First-principles data

The reaction Mo(CO)6 → Mo(CO)5* + CO* at a full inhibitor layer of hexafluoroacetylacetone (enol) (bound by Hhfac → C5HO2F6* + ½ H2; 2.8 per nm²), less one molecule per cell, on bare TiN(100) (1.78 nm² cell) was studied in optB88-vdW//r2SCAN+rVV10 (remark: not checked against measurements; its electronic state is in doubt), where its transition-state energy relative to the separated reactants equals 0.87 eV, its barrier height measured from the adsorbed state equals 1.50 eV, its ΔE<sub>TS</sub> = E<sub>TS</sub>(with inhibitor) − E<sub>TS</sub>(without inhibitor), best site on each surface equals 1.69 eV and its ΔE<sub>rxn</sub> (separated reactants → adsorbed products) equals 0.08 eV.
The reaction Ru(tmm)(CO)3 → Ru(tmm)(CO)2* + CO* (Ru(tmm)(CO)3 = tricarbonyl(trimethylenemethane)ruthenium) at a full inhibitor layer of pivalic acid (bound by tBuCOOH → C5H9O2* + ½ H2; 3.4 per nm²), less one molecule per cell, on bare Cu(111) (1.48 nm² cell) was studied in r2SCAN+rVV10 (remark: not checked against measurements; an unconfirmed saddle; the inhibitors move aside, over an unknown barrier), where its ΔE<sub>TS</sub> = E<sub>TS</sub>(with inhibitor) − E<sub>TS</sub>(without inhibitor), best site on each surface equals -0.16 eV.
Within transition-state theory on optB88-vdW//r2SCAN+rVV10, bis(ethylcyclopentadienyl)ruthenium adsorbed on a full inhibitor layer of (dimethylamino)trimethylsilane (bound by SiMe3(NMe2) → SiC5H14N* + ½ H2; 0.9 per nm²) on NiSi(010) (bare, space group Pnma, shortest axis b) (cell footprint 1.13 nm²) (remark: not checked against measurements; the slab has a lower form; with estimated vibrations) is found to have an activation energy for molecular desorption from the Arrhenius equation at 250 °C of 1.32 eV, a lg(k<sub>des</sub>/s⁻¹), molecular desorption, T = 150 °C of 2.5, a lg(k<sub>des</sub>/s⁻¹), molecular desorption, T = 250 °C of 5.6 and a lg(k<sub>des</sub>/s⁻¹), molecular desorption, T = 350 °C of 7.6.
Within optB88-vdW//r2SCAN+rVV10, H2 adsorbed on a-Ta<sub>2</sub>O<sub>5</sub>:OH (4.7 per nm²) with O-Mo(C<sub>6</sub>H<sub>6</sub>)(C<sub>6</sub>H<sub>6</sub>·H)* from the O-H* + Mo(C<sub>6</sub>H<sub>6</sub>)<sub>2</sub> step (cell footprint 1.27 nm²) (remark: not checked against measurements; one patch of a glass that a learned potential made; the slab has a lower form) is found to have a molecular adsorption energy (negative if bound) of -0.10 eV.
The reaction O-H* + MoCl5 → O-MoCl4* + HCl at a full inhibitor layer of benzoic acid (bound by PhCOOH + OH* → C7H5O2* + H2O; 3.4 per nm²) on amorphous SiO2 with 4.1 OH per nm² (1.45 nm² cell) was studied in rev-vdW-DF2//r2SCAN+rVV10 (remark: not checked against measurements; a higher saddle may lie on the way; one patch of a glass that a learned potential made; the slab has a lower form), where its transition-state energy relative to the separated reactants equals 2.44 eV, its barrier height measured from the adsorbed state equals 3.09 eV and its ΔE<sub>TS</sub> = E<sub>TS</sub>(with inhibitor) − E<sub>TS</sub>(without inhibitor), best site on each surface equals 2.75 eV.
Within transition-state theory on r2SCAN+rVV10, the reaction HfCpCl3 → Hf(C5H5)Cl2* + Cl* (HfCpCl3 = trichloro(cyclopentadienyl)hafnium) on bare Co(0001) (0.84 nm² cell, gas at 10 Pa) (remark: this method missed its lab check on sticking probabilities; the product can fall back, so it assumes a further step that takes 1 s) is found to have a log10 of the site-normalised net rate (s⁻¹) at 150 °C, parallel reactions not considered of 2.1, a log10 of the site-normalised net rate (s⁻¹) at 250 °C, parallel reactions not considered of 1.8, a log10 of the site-normalised net rate (s⁻¹) at 350 °C, parallel reactions not considered of 1.5 and a log10 of the site-normalised net rate (s⁻¹) at 450 °C, parallel reactions not considered of 1.2.
MoO2Cl2 adsorbed on a full inhibitor layer of (dimethylamino)trimethylsilane (bound by SiMe3(NMe2) + H* → SiC3H9* + C2H7N; 2.8 per nm²) on hydroxylated w-ZnO(0001) with 5.6 bridging OH nm⁻² (cell footprint 1.44 nm²) was studied in rev-vdW-DF2//r2SCAN+rVV10 (remark: not checked against measurements; the polar slab has an unscreened field), where its molecular adsorption energy (negative if bound) equals -0.24 eV.
GaCl3 adsorbed on a full inhibitor layer of aniline (bound by aniline + OH* → C6H6N* + H2O; 4.5 per nm²) on amorphous Al<sub>2</sub>O<sub>3</sub> with 7.2 OH/nm² (at a gas pressure of 10 Pa, in a 1.11 nm² simulation cell) was studied in transition-state theory on rev-vdW-DF2//r2SCAN+rVV10 (remark: not checked against measurements; one patch of a glass that a learned potential made; the slab has a lower form; with estimated vibrations), where its log₁₀ of the equilibrium fractional surface coverage of the undissociated molecule at 250 °C, reactions excluded equals -10.9.
Within transition-state theory on rev-vdW-DF2//r2SCAN+rVV10, MoO2Cl2 adsorbed on Si<sub>0.5</sub>Ge<sub>0.5</sub>(100) with OH on each dimer's Si and H on its Ge, on alternate sides of the row (cell footprint 1.22 nm²) (remark: not checked against measurements; a lower, reacted state exists; one random arrangement of the alloy) is found to have an activation energy for molecular desorption from the Arrhenius equation at 250 °C of 0.65 eV, a lg(k<sub>des</sub>/s⁻¹), molecular desorption, T = 150 °C of 9.9, a lg(k<sub>des</sub>/s⁻¹), molecular desorption, T = 250 °C of 11.4, a lg(k<sub>des</sub>/s⁻¹), molecular desorption, T = 350 °C of 12.4 and a lg(k<sub>des</sub>/s⁻¹), molecular desorption, T = 450 °C of 13.1.
The reaction Al(iBu)3 → C12H26Al* + H* (by C-H scission; Al(iBu)3 = triisobutylaluminium) at a full inhibitor layer of (dimethylamino)trimethylsilane (bound by SiMe3(NMe2) → SiC5H14N* + ½ H2; 2.0 per nm²) on bare (110) face of tungsten (at a gas pressure of 10 Pa, in a 1.48 nm² simulation cell) was studied in transition-state theory on optB88-vdW//r2SCAN+rVV10 (remark: not checked against measurements; assumes that the H is carried off; the inhibitors move aside, over an unknown barrier; with estimated vibrations), where its log10 of the site-normalised net rate (s⁻¹) at 150 °C, parallel reactions not considered equals -9.0, its log10 of the site-normalised net rate (s⁻¹) at 250 °C, parallel reactions not considered equals -8.0 and its log10 of the site-normalised net rate (s⁻¹) at 350 °C, parallel reactions not considered equals -7.3.
Within rev-vdW-DF2//r2SCAN+rVV10, the reaction O-H* + Y(MeCp)3 → O-Y(MeCp)2* + MeCpH (Y(MeCp)3 = tris(methylcyclopentadienyl)yttrium) at a full inhibitor layer of aniline (bound by aniline + OH* → C6H6N* + H2O; 4.2 per nm²), less one molecule per cell, on amorphous HfO<sub>2</sub> with 6.7 OH/nm² (cell footprint 1.19 nm²) (remark: not checked against measurements; a surface atom is drawn up, over an unknown barrier; an unconfirmed saddle; one patch of a glass that a learned potential made) is found to have a transition-state energy relative to the separated reactants of 1.59 eV, a barrier height measured from the adsorbed state of 2.44 eV and a ΔE<sub>TS</sub> = E<sub>TS</sub>(with inhibitor) − E<sub>TS</sub>(without inhibitor), best site on each surface of 2.41 eV.
The reaction Ru(acac)2(CO)2 → Ru(acac)2(CO)* + CO* (Ru(acac)2(CO)2 = bis(acetylacetonato)dicarbonylruthenium) at a full inhibitor layer of acetylacetone (enol) (bound by Hacac → C5H7O2* + ½ H2; 2.5 per nm²), less one molecule per cell, on bare (0001) face of ruthenium (at a gas pressure of 10 Pa, in a 1.57 nm² simulation cell) was studied in transition-state theory on optB88-vdW//r2SCAN+rVV10 (remark: not checked against measurements; the product can fall back, so it assumes a further step that takes 1 s; with estimated vibrations), where its log10 of the site-normalised net rate (s⁻¹) at 150 °C, parallel reactions not considered equals -2.9, its log10 of the site-normalised net rate (s⁻¹) at 250 °C, parallel reactions not considered equals -3.7 and its log10 of the site-normalised net rate (s⁻¹) at 350 °C, parallel reactions not considered equals -5.6.
Within transition-state theory on optB88-vdW//r2SCAN+rVV10, the reaction O-H* + Ru(cymene)(chd) → O-Ru(cymene)(chd·H)* (Ru(cymene)(chd) = (1,3-cyclohexadiene)(p-cymene)ruthenium) on wurtzite CoO(0001) with 5.7 bridging OH per nm² (a model of cobalt's native oxide) (1.40 nm² cell, gas at 10 Pa) (remark: r2SCAN+rVV10 missed its lab check on sticking probabilities; a lower path may exist; the product can fall back, so it assumes a further step that takes 1 s; this method nearly closes the oxide's gap) is found to have a log10 of the site-normalised net rate (s⁻¹) at 150 °C, parallel reactions not considered of -4.6, a log10 of the site-normalised net rate (s⁻¹) at 250 °C, parallel reactions not considered of -6.6, a log10 of the site-normalised net rate (s⁻¹) at 350 °C, parallel reactions not considered of -8.1 and a log10 of the site-normalised net rate (s⁻¹) at 450 °C, parallel reactions not considered of -9.2.
Within transition-state theory on r2SCAN+rVV10, the reaction O-H* + HfCp2Cl2 → O-Hf(C5H5)2Cl* + HCl (HfCp2Cl2 = dichlorobis(cyclopentadienyl)hafnium) on OH-terminated disordered RuO<sub>2</sub> layer on Ru(0001) at 3.8 OH/nm², modelling native ruthenium oxide (at a gas pressure of 10 Pa, in a 1.57 nm² simulation cell) (remark: this method missed its lab check on sticking probabilities; a lower path may exist; includes a rearrangement of the surface; one patch of a glass that a learned potential made) is found to have an Arrhenius activation energy for reaction from the adsorbed state (250 °C) of 0.63 eV, a log10 of the frequency factor for reaction of the adsorbed molecule in s⁻¹ at 250 °C of 13.1 and a common logarithm of the forward reaction rate coefficient (per second, from the adsorbed state) at 250 °C of 7.0.
The reaction SiMe2(NMe2)2 → SiMe2(NMe2)* + NMe2* (SiMe2(NMe2)2 = bis(dimethylamino)dimethylsilane) on bare TaN(100), cubic phase, distorted (at a gas pressure of 10 Pa, in a 1.54 nm² simulation cell) was studied in transition-state theory on optB88-vdW//r2SCAN+rVV10 (remark: r2SCAN+rVV10 missed its lab check on sticking probabilities; a structure isn't fully relaxed; its electronic state is in doubt; the ideal slab's distortion is peculiar to this cell), where its Arrhenius activation energy for reaction from the adsorbed state (250 °C) equals 0.05 eV, its common logarithm of the forward reaction rate coefficient (per second, from the adsorbed state) at 250 °C equals 12.8, its log10 of the rate constant of the reverse reaction in s⁻¹ at 250 °C equals 11.4 and its log10 of the forward turnover frequency in s⁻¹ at 250 °C, neglecting the reverse reaction equals 4.3.
Within HSE06-D3(BJ)//r2SCAN+rVV10, the reaction Si2H6 → SiH3* + SiH3* on clean p(2×2)-reconstructed Ge(100) surface with asymmetric dimers (cell footprint 1.28 nm²) (remark: not checked against measurements) is found to have a ΔE<sub>rxn</sub> (separated reactants → adsorbed products) of -1.90 eV.
The initial uptake of bis(ethylbenzene)molybdenum with no inhibitor on bare Mo(110) versus α-cristobalite SiO2(101) with 4.9 Si-H per nm² (precursor partial pressure 10 Pa) was studied in transition-state theory on r2SCAN+rVV10 (no better than guessing on published processes) (remark: this method missed its lab check on sticking probabilities; first steps on ideal surfaces, not a film's selectivity; the limits are for a further step that takes 1 s or no time; this approach missed its lab check on selectivity; uptake on H-terminated cristobalite is rough; uptake on Mo(110) may be too high), where its lower limit of the decadic logarithm of the Mo(110)/H-terminated cristobalite uptake rate ratio at 150 °C equals 19.5, its lower limit of the decadic logarithm of the Mo(110)/H-terminated cristobalite uptake rate ratio at 250 °C equals 16.6, its lower limit of the decadic logarithm of the Mo(110)/H-terminated cristobalite uptake rate ratio at 350 °C equals 14.5, its upper limit of log10 of the uptake rate on Mo(110) over that on H-terminated cristobalite at 150 °C equals 27.2, its upper limit of log10 of the uptake rate on Mo(110) over that on H-terminated cristobalite at 250 °C equals 23.7 and its upper limit of log10 of the uptake rate on Mo(110) over that on H-terminated cristobalite at 350 °C equals 20.6.
Within transition-state theory on optB88-vdW//r2SCAN+rVV10, the reaction [C4H9S]* + Hf(NMe2)4 → NMe2* + [C4H9S]Hf(NMe2)3 (Hf(NMe2)4 = tetrakis(dimethylamido)hafnium) at a full inhibitor layer of butanethiol (bound by BuSH + OH* → C4H9S* + H2O; 5.8 per nm²) on hydroxylated hexagonal La<sub>2</sub>O<sub>3</sub>(0001) (10.0 OH/nm²) (at a gas pressure of 10 Pa, in a 1.20 nm² simulation cell) (remark: not checked against measurements; from a constrained structure, not a true saddle; the final products' energy is unknown; the slab has a lower form; the surface has many forms, and lower ones may exist; with estimated vibrations) is found to have a log10 of the site-normalised net rate (s⁻¹) at 150 °C, parallel reactions not considered of -117.4, a log10 of the site-normalised net rate (s⁻¹) at 250 °C, parallel reactions not considered of -96.5 and a log10 of the site-normalised net rate (s⁻¹) at 350 °C, parallel reactions not considered of -82.3.
Within transition-state theory on rev-vdW-DF2//r2SCAN+rVV10, the reaction MoCl5 → MoCl4* + Cl* at a full inhibitor layer of acetic acid (bound by AcOH + OH* → C2H3O2* + H2O; 3.4 per nm²), less one molecule per cell, on amorphous WO<sub>3</sub>, OH coverage 4.1 nm⁻² (native WOx model) (at a gas pressure of 10 Pa, in a 1.46 nm² simulation cell) (remark: not checked against measurements; a higher saddle may lie on the way; an unconfirmed saddle; one patch of a glass that a learned potential made; with estimated vibrations) is found to have an Arrhenius activation energy for reaction from the adsorbed state (400 °C) of 0.59 eV, a common logarithm of the forward reaction rate coefficient (per second, from the adsorbed state) at 400 °C of 8.1, a log10 of the rate constant of the reverse reaction in s⁻¹ at 400 °C of 7.0 and a log10 of the forward turnover frequency in s⁻¹ at 400 °C, neglecting the reverse reaction of 1.2.
The reaction O-H* + Ru(EtCp)2 → O-Ru(EtCp)* + EtCpH (Ru(EtCp)2 = bis(ethylcyclopentadienyl)ruthenium) at a full inhibitor layer of bis(dimethylamino)dimethylsilane (bound by SiMe2(NMe2)2 + H* → SiC4H12N* + C2H7N; 2.0 per nm²), less one molecule per cell, on amorphous MoO3 with 4.1 OH per nm² (a model of molybdenum's native oxide) (1.46 nm² cell) was studied in r2SCAN+rVV10 (remark: not checked against measurements; from a constrained structure, not a true saddle; one patch of a glass that a learned potential made), where its transition-state energy relative to the separated reactants equals 0.87 eV and its ΔE<sub>TS</sub> = E<sub>TS</sub>(with inhibitor) − E<sub>TS</sub>(without inhibitor), best site on each surface equals 1.00 eV.
(cyclopentadienyl)indium adsorbed on a full inhibitor layer of (dimethylamino)trimethylsilane (bound by SiMe3(NMe2) → SiC5H14N* + ½ H2; 2.0 per nm²), less one molecule per cell, on bare Mo(110) (1.54 nm² cell) was studied in rev-vdW-DF2//r2SCAN+rVV10 (remark: not checked against measurements), where its molecular adsorption energy (negative if bound) equals -2.08 eV.
Within transition-state theory on optB88-vdW//r2SCAN+rVV10 (no better than guessing on published processes), the initial uptake of MoO2Cl2 with no inhibitor on θ-TaN(0001), with a full layer of NH in the places of the next N versus amorphous HfO2 with 6.7 OH per nm² (precursor partial pressure 10 Pa) (remark: r2SCAN+rVV10 missed its lab check on sticking probabilities; first steps on ideal surfaces, not a film's selectivity; one patch of a glass that a learned potential made; this approach missed its lab check on selectivity) is found to have a base-10 logarithm of the ratio of the uptake rate on NH-covered TaN to that on HfO<sub>2</sub> at 250 °C of -6.7, a base-10 logarithm of the ratio of the uptake rate on NH-covered TaN to that on HfO<sub>2</sub> at 400 °C of -6.2 and a base-10 logarithm of the ratio of the uptake rate on NH-covered TaN to that on HfO<sub>2</sub> at 550 °C of -5.7.
The reaction N-H* + Ir(acac)3 → N-Ir(acac)2* + Hacac (Ir(acac)3 = tris(acetylacetonato)iridium) on a-Si<sub>3</sub>N<sub>4</sub> with an areal density of 4.3 per nm² for NH<sub>2</sub> and 4.3 per nm² for NH (at a gas pressure of 10 Pa, in a 2.33 nm² simulation cell) was studied in transition-state theory on ωB97M-V//r2SCAN+rVV10 (remark: not checked against measurements; its edge-sharing tetrahedra may be unusually reactive; one patch of a glass that a learned potential made; the slab has a lower form), where its −k<sub>B</sub> d ln k<sub>des</sub>/d(1/T) of the gaseous product at 250 °C equals 1.36 eV and its common logarithm of k<sub>des</sub> in s⁻¹ for the volatile product at 250 °C equals 6.9.
The reaction RuO4 → RuO2* + O* + O* on clean TiC(100) (at a gas pressure of 10 Pa, in a 1.21 nm² simulation cell) was studied in transition-state theory on optB88-vdW//r2SCAN+rVV10 (remark: r2SCAN+rVV10 missed its lab check on sticking probabilities; a structure isn't fully relaxed; its electronic state is in doubt; the path was followed in a higher electronic state), where its common logarithm of the forward reaction rate coefficient (per second, from the adsorbed state) at 250 °C equals 3.3.